DFT (r2SCAN) predicts that cubic ordered Hf0.25Zr0.75O2 (P-43m) has a net magnetic moment of 0.00 μB/atom.